Relaxed structures from a DFT study of Cr(CO)6 adsorbed on bare monoclinic HfO2(-111)

They can include metastable forms and reference structures, such as a clean host or a free molecule. Learned potentials proposed many of the starting structures, and made any amorphous part.

A slab (C6CrHf36O78), relaxed in r2SCAN+rVV10 with the first 36 atoms held:
121
Lattice="11.8704 0 0 -4.9449 11.0328 0 0 0 30" pbc="T T F"
O 7.925 3.174 5
O 2.319 6.852 5
O -3.286 10.529 5
O 10.59 0.415 5.448
O 4.985 4.093 5.448
O -0.62 7.771 5.448
O 4.385 0.5 5.553
O -1.22 4.177 5.553
O 5.045 7.855 5.553
O 8.164 0.628 5.949
Hf 9.442 2.306 5.904
O 2.559 4.306 5.949
Hf 3.837 5.984 5.904
O -3.046 7.983 5.949
Hf -1.768 9.662 5.904
O 1.771 1.988 6.135
O 8.036 5.665 6.135
O 2.431 9.343 6.135
Hf 3.791 2.556 6.16
Hf -1.815 6.234 6.16
Hf 4.451 9.911 6.16
Hf 6.25 0.095 6.445
Hf 0.579 0.316 6.425
Hf 0.645 3.773 6.445
Hf 6.844 3.994 6.425
Hf 6.91 7.45 6.445
Hf 1.239 7.671 6.425
O 5.826 2.099 6.943
O 0.221 5.776 6.943
O 6.486 9.454 6.943
O -0.571 2.208 7.154
O 5.695 5.886 7.154
O 0.089 9.564 7.154
O 8.513 3.061 7.492
O 2.908 6.738 7.492
O -2.697 10.416 7.492
O 3.74 2.892 8.129
O -1.873 6.57 8.13
O 4.4 10.259 8.131
O 6.641 0.182 8.499
O 1.031 3.852 8.501
O 7.299 7.544 8.498
O 0.229 0.271 8.742
O 6.49 3.94 8.732
O 0.887 7.619 8.732
Hf 5.487 2.017 9.033
Hf -0.121 5.706 9.027
Hf 6.145 9.389 9.053
O 4.212 0.428 9.191
O -1.39 4.108 9.212
O 4.874 7.786 9.18
Hf -0.298 2.252 9.31
Hf 5.984 5.926 9.267
Hf 0.382 9.6 9.27
Hf 8.532 3.545 9.491
Hf 2.938 7.218 9.496
Hf -2.672 10.857 9.478
O 9.64 1.682 9.591
O 4.045 5.345 9.567
O -1.561 9.025 9.565
Hf 2.78 3.771 9.727
Hf 8.387 0.07 9.755
Hf -2.85 7.446 9.753
O 1.787 1.82 10.036
O 8.024 5.524 10.033
O 2.426 9.189 10.04
O 7.226 1.926 10.28
O 1.617 5.59 10.269
O -3.985 9.284 10.298
O 4.518 2.877 10.645
O -1.094 6.567 10.632
O 5.156 10.224 10.651
O -0.224 2.717 11.334
O 6.002 6.424 11.269
O 0.425 10.108 11.268
O 8.828 3.608 11.621
O 3.226 7.219 11.596
O -2.379 10.929 11.619
O 2.43 3.661 11.817
O -3.199 7.383 11.835
O 3.082 11.031 11.849
Hf 1.511 1.695 12.173
Hf 7.605 2.008 12.318
Hf 7.65 5.496 12.334
Hf 2.008 5.663 12.321
Hf 2.086 9.12 12.327
Hf -3.592 9.373 12.411
O 0.189 0.169 12.51
Hf 4.473 3.227 12.618
O 6.48 3.803 12.591
Hf -1.12 6.916 12.591
O 0.9 7.445 12.611
Hf 5.11 10.59 12.667
O 0.104 5.112 12.849
O 6.362 8.844 12.841
O 5.715 1.484 12.877
Hf -1.308 3.566 12.874
Hf 5.065 7.168 12.863
Hf -0.489 10.81 12.877
O 9.495 1.637 13.128
O -1.607 8.904 13.09
O 3.869 5.266 13.21
O 3.275 1.668 13.289
O -2.35 5.4 13.279
O 3.915 8.989 13.283
O 0.5 2.552 13.829
O 6.579 6.289 13.767
O 1.019 9.94 13.767
O -3.271 10.211 14.652
C -0.107 2.516 15.008
O -1.117 3.287 15.029
O 5.278 10.721 15.05
C 1.294 0.029 15.376
C 10.954 0.281 15.75
O 2.936 2.986 16.368
Cr 0.478 1.203 16.477
C 2.018 2.316 16.498
C -0.579 2.282 17.691
C 0.895 0.11 17.959
O -1.221 2.877 18.416
O -3.81 10.464 18.848

A slab (C6CrHf36O78), relaxed in r2SCAN+rVV10 with the first 36 atoms held:
121
Lattice="11.8704 0 0 -4.9449 11.0328 0 0 0 30" pbc="T T F"
O 7.925 3.174 5
O 2.319 6.852 5
O -3.286 10.529 5
O 10.59 0.415 5.448
O 4.985 4.093 5.448
O -0.62 7.771 5.448
O 4.385 0.5 5.553
O -1.22 4.177 5.553
O 5.045 7.855 5.553
O 8.164 0.628 5.949
Hf 9.442 2.306 5.904
O 2.559 4.306 5.949
Hf 3.837 5.984 5.904
O -3.046 7.983 5.949
Hf -1.768 9.662 5.904
O 1.771 1.988 6.135
O 8.036 5.665 6.135
O 2.431 9.343 6.135
Hf 3.791 2.556 6.16
Hf -1.815 6.234 6.16
Hf 4.451 9.911 6.16
Hf 6.25 0.095 6.445
Hf 0.579 0.316 6.425
Hf 0.645 3.773 6.445
Hf 6.844 3.994 6.425
Hf 6.91 7.45 6.445
Hf 1.239 7.671 6.425
O 5.826 2.099 6.943
O 0.221 5.776 6.943
O 6.486 9.454 6.943
O -0.571 2.208 7.154
O 5.695 5.886 7.154
O 0.089 9.564 7.154
O 8.513 3.061 7.492
O 2.908 6.738 7.492
O -2.697 10.416 7.492
O 3.734 2.888 8.135
O -1.87 6.569 8.127
O 4.387 10.23 8.13
O 6.633 0.186 8.494
O 1.036 3.85 8.501
O 7.288 7.524 8.503
O 0.231 0.265 8.732
O 6.493 3.947 8.729
O 0.887 7.616 8.732
Hf 5.479 2.02 9.033
Hf -0.122 5.7 9.035
Hf 6.15 9.387 9.057
O 4.205 0.435 9.205
O -1.383 4.104 9.199
Hf -0.281 2.235 9.276
Hf 5.964 5.917 9.293
O 4.881 7.781 9.267
Hf 0.382 9.605 9.265
O 9.636 1.686 9.54
Hf 8.543 3.521 9.462
O 4.02 5.344 9.543
Hf 2.92 7.204 9.488
Hf -2.683 10.872 9.525
O -1.55 9.027 9.569
Hf 8.379 0.085 9.744
Hf -2.833 7.468 9.73
Hf 2.765 3.747 9.754
O 8.04 5.511 10.037
O 2.423 9.187 10.045
O 1.769 1.823 10.065
O 7.222 1.934 10.276
O 1.61 5.585 10.295
O -3.981 9.266 10.284
O -1.095 6.553 10.634
O 5.182 10.326 10.613
O 4.538 2.912 10.651
O -0.267 2.679 11.296
O 0.413 10.143 11.253
O 5.979 6.23 11.351
O 8.824 3.589 11.582
O 3.235 7.201 11.604
O -2.424 10.883 11.662
O 8.036 0.03 11.832
O 2.422 3.664 11.845
O -3.179 7.326 11.8
Hf 7.793 5.38 12.18
Hf 7.608 2.022 12.336
Hf 2.022 9.162 12.32
Hf 1.412 1.728 12.352
Hf 1.994 5.649 12.357
O 0.881 7.464 12.522
O 6.212 8.745 12.503
Hf -3.631 9.278 12.46
Hf 4.484 3.224 12.623
Hf -1.126 6.909 12.603
Hf 5.11 10.576 12.628
O 0.215 0.048 12.7
O 6.533 3.839 12.742
O 5.707 1.494 12.826
Hf 4.922 7.182 12.802
Hf -1.167 3.443 12.896
O 0.109 5.15 12.889
Hf -0.548 10.831 12.851
O -1.609 8.921 13.117
O 9.463 1.658 13.213
O 3.923 5.248 13.199
O 3.871 9.032 13.227
O 3.279 1.678 13.311
O -2.334 5.338 13.299
O 0.344 2.576 13.78
O 6.808 6.445 13.813
O 0.979 9.969 13.756
O 7.937 8.262 14.413
C 6.983 7.471 14.651
O 5.487 10.399 15.03
O 2.771 7.054 15.143
C 3.872 7.278 15.441
C 5.49 9.362 15.565
Cr 5.554 7.629 16.168
O 5.834 4.603 16.294
C 5.739 5.742 16.304
C 7.085 7.933 17.27
C 4.555 7.887 17.739
O 7.988 8.119 17.939
O 3.949 8.069 18.692
